{"formula": "CoPt2(10-10) surface", "sg": "P-62m, hexagonal", "case": "6.3 Å film", "xc": "HISS", "remark": "doubtful: it includes the strain energy of another functional's geometry", "surface energy [J/m2]": 1.12}
{"formula": "TiTaWAl(110) surface", "sg": "P4mm, tetragonal", "case": "4.6 Å film", "xc": "optB88-vdW", "remark": "doubtful: it includes the strain energy of another functional's geometry", "surface energy [J/m2]": 2.29}
{"formula": "Rb2CrCl4(100) surface", "sg": "I4/mmm, tetragonal", "case": "12.4 Å film", "xc": "GGA-PBEsol", "surface energy [J/m2]": 0.20}
{"formula": "Zr2Co2Sn", "sg": "P4/mbm", "case": "(100) surface, 7.1 Å film", "xc": "r2SCAN meta-GGA", "surface energy [J/m2]": 1.88}
{"formula": "Cd4SnSe5(100) surface", "sg": "I4/mmm, tetragonal", "case": "8.0 Å film", "xc": "HSE06 hybrid DFT", "remark": "doubtful: it includes the strain energy of another functional's geometry", "surface energy [J/m2]": 0.19}
{"formula": "ScCrAs2(11-20) surface", "sg": "R-3m, rhombohedral", "case": "7.5 Å film", "xc": "SevenNet-l3i5 (machine-learned potential)", "surface energy [J/m2]": 0.91}
{"formula": "Li2AcBS4(100) surface", "sg": "I-42m, tetragonal", "case": "9.5 Å film", "xc": "PET-MAD-S 1.6 (machine-learned potential)", "surface energy [J/m2]": 0.73}
{"formula": "BaNiGe(101) surface", "sg": "P4/nmm, tetragonal", "case": "11.3 Å film", "xc": "DFT-LDA", "remark": "doubtful: it includes the strain energy of another functional's geometry", "surface energy [J/m2]": 0.85}
{"formula": "Li2TiN2", "sg": "P-3m1", "case": "(11-20) surface, 4.6 Å film", "xc": "HSE12s", "remark": "doubtful: it includes the strain energy of another functional's geometry", "surface energy [J/m2]": 2.20}
{"formula": "AgCu", "sg": "P4/nmm", "case": "(100) surface, 8.5 Å film", "xc": "r2SCAN meta-GGA", "surface energy [J/m2]": 1.32}
{"formula": "VPd2Zn", "sg": "P4/mmm", "case": "(110) surface, 5.8 Å film", "xc": "SevenNet-l3i5 (machine-learned potential)", "surface energy [J/m2]": 1.44}
{"formula": "Ca2MnO4(010) surface", "sg": "Pbam, orthorhombic", "case": "4.6 Å film", "xc": "HSE06 hybrid DFT", "surface energy [J/m2]": 1.71}
{"formula": "PdCu2Al", "sg": "F-43m", "case": "(110) surface, 8.3 Å film", "xc": "vdW-DF-cx", "remark": "doubtful: it includes the strain energy of another functional's geometry", "surface energy [J/m2]": 1.88}
{"formula": "BaSr5O6(010) surface", "sg": "C2/m, monoclinic", "case": "16.5 Å film", "xc": "SG4", "remark": "doubtful: it includes the strain energy of another functional's geometry", "surface energy [J/m2]": 1.23}
{"formula": "VPdS2(11-20) surface", "sg": "P-6m2, hexagonal", "case": "9.2 Å film", "xc": "DFT-LDA", "remark": "doubtful: it includes the strain energy of another functional's geometry", "surface energy [J/m2]": 1.37}
{"formula": "MoCo3Al2(110) surface", "sg": "P4/mmm, tetragonal", "case": "9.7 Å film", "xc": "GGA-PBEsol", "surface energy [J/m2]": 2.71}
{"formula": "RbNa2TaSe4", "sg": "I-42m", "case": "(100) surface, 15.1 Å film", "xc": "HSE06 hybrid DFT", "surface energy [J/m2]": 0.16}
{"formula": "Sc2Pt4AlGe(010) surface", "sg": "Amm2, orthorhombic", "case": "8.8 Å film", "xc": "r2SCAN meta-GGA", "surface energy [J/m2]": 1.75}
{"formula": "TiPdNiAu(100) surface", "sg": "I-4m2, tetragonal", "case": "9.6 Å film", "xc": "optB86b-vdW", "remark": "doubtful: it includes the strain energy of another functional's geometry", "surface energy [J/m2]": 2.25}
{"formula": "Co3Pt4Ni", "sg": "I4/mmm", "case": "(100) surface, 9.4 Å film", "xc": "HSE06 hybrid DFT", "remark": "doubtful: it includes the strain energy of another functional's geometry", "surface energy [J/m2]": 1.74}
{"formula": "Ti2Al5(100) surface", "sg": "C2/m, monoclinic", "case": "11.3 Å film", "xc": "r2SCAN-L", "remark": "doubtful: it includes the strain energy of another functional's geometry", "surface energy [J/m2]": 1.84}
{"formula": "Pt2Ag3", "sg": "R-3m", "case": "(10-11) surface, 9.6 Å film", "xc": "GGA-PBEsol", "surface energy [J/m2]": 1.60}
{"formula": "Heusler HfPd2Sn", "sg": "Fm-3m", "case": "(110) surface, 11.5 Å film", "xc": "HISS", "remark": "doubtful: it includes the strain energy of another functional's geometry", "surface energy [J/m2]": 1.54}
{"formula": "Mg5Zn(10-10) surface", "sg": "R32, rhombohedral", "case": "9.2 Å film", "xc": "HISS", "remark": "doubtful: it includes the strain energy of another functional's geometry", "surface energy [J/m2]": 0.76}